According to r2SCAN, monoclinic In3GaAsPSb2 (Cm, No. 8) has a mean atomic volume of 29.4 Å3/atom. According to r2SCAN, trigonal NbZr2SiC4 (P3m1, No. 156) has a mean atomic volume of 14.3 Å3/atom.